Computed values

PBEsol predicts that rock-salt tin monophosphide (+3% uniaxial strain along [001]) has a lowest optical-branch frequency at the BZ center (negative for an imaginary mode) of -55.90 1/cm. LAK gives AlTi$_3$Ni$_4$ (Im$\bar{3}$m) a V/N of 14 Å3/atom.